First-principles data

HSE06 gives NiPdP4 (P2/c) a calculated E_g^dir of 0.87 eV and a calculated band-gap energy (incl. SOC) of 0.56 eV.
r2SCAN+rVV10 predicts that Li3CuCd6 (P21/m) has a ρ_calc of 7.07 g cm⁻³, an energy above the lowest-energy combination of other phases of 40 meV per atom, a cohesive energy E_c of 1.84 eV/atom and a density of states at the Fermi level of 0.29 per eV per atom.
r²SCAN predicts that the (010) monoclinic Ca7Mg16GeF48 surface (C2) has a specific surface energy of 0.68 J m-2.
r2SCAN+U gives Ni8CrGe7Te8O48 (P1) a magnetization M of 0.00 μB/atom.